Computed values

formula & symmetry & method & result \\
\hline
FeCo4 & #166 & r2SCAN & site moments (Fe) 2.98 μB \\
SrLa3Ni & #221 & r2SCAN & site moments (Sr) 0.10 μB; site moments (La) 0.03 μB; site moments (Ni) 0.13 μB \\
Ba3YRu2O9 & P-3m1 & r2SCAN & site moments (Ru) 1.32 μB \\
Fe3Ni & P4/mmm & r2SCAN & site moments (Ni) 0.77 μB \\
HfCrFeAl & #216 & r2SCAN & site moments (Cr) 3.16 μB; site moments (Fe) -0.43 μB \\
W2Fe21P6 & Fm-3m & r2SCAN & site moments (W) -0.45 μB; site moments (P) -0.09 μB \\
Fe2Pt2Cu3 & #12 & r2SCAN & site moments (Fe) 3.18 μB; site moments (Pt) 0.30 μB \\
Rb4CeAc3O8 & #166 & r²SCAN+U & site moments (Ce) 0.94 μB \\
ScPuO3 & #62 & r2SCAN & site moments (Pu) 4.36 μB \\
HfNiRuGa & #216 & r2SCAN & site moments (Ni) 0.37 μB; site moments (Ru) 0.21 μB \\
Na2Sc2PaSe6 & #12 & r²SCAN+rVV10 & site moments (Pa) 0.94 μB \\
Ba2NiPt4Sn3 & #115 & r2SCAN & site moments (Ni) 0.99 μB \\
Li2AgNpS4 & P2/m & r2SCAN & site moments (Ag) -0.14 μB; site moments (Np) 2.63 μB \\
C8H12CuN2O8S2 & #14 & r²SCAN+rVV10 & site moments (N) 0.04 μB; site moments (Cu) 0.67 μB \\
Y6CuBi2 & #189 & r²SCAN+rVV10 & site moments (Cu) 0.07 μB; site moments (Bi) -0.03 μB \\
Ni2Fe3P6TeO24 & #146 & r²SCAN+U & site moments (Te) 0.12 μB \\
ScCo4Al & #216 & r2SCAN & site moments (Sc) -0.31 μB; site moments (Co) 1.73 μB; site moments (Al) -0.03 μB \\
CeCo9Ge4 & #140 & r2SCAN & site moments (Ce) 0.69 μB \\
InCr5Se8 & #216 & r2SCAN & site moments (In) 0.03 μB \\
ScNi15Al4 & #123 & r2SCAN & site moments (Sc) -0.08 μB \\
FeCo2Pt & #139 & r2SCAN & site moments (Fe) 3.08 μB; site moments (Co) 2.05 μB; site moments (Pt) 0.42 μB \\
Ba2CaCr2F14 & #13 & r²SCAN+U & site moments (Cr) 1.58 μB \\
Na2MnPuSe4 & #10 & r2SCAN & site moments (Mn) 4.41 μB; site moments (Pu) 4.34 μB \\
Y6RhAs2 & #189 & r²SCAN+rVV10 & site moments (Rh) 0.14 μB \\